First-principles data

Calculations on Nb on the Zr site (Nb_Zr) in monoclinic zirconium dioxide (P21/c, #14) (charge -1, spin 1, about C1 symmetry, nucleus: Zr with 7 O at 2.05 to 2.29 Å, 3.43 Å from the atom with the most spin) with r2SCAN on HSE06 geometries (remark: not checked against measurements) yield a quadrupolar coupling constant of ⁹¹Zr of -20.2 MHz.